r2SCAN+rVV10 predicts that CuAl2-type Ta₂Ni (space group I4/mcm) has a ΔEf of -0.26 eV per atom.

r2SCAN gives Mo3Pt2N (space group P4132) a ΔEf of -0.41 eV per atom.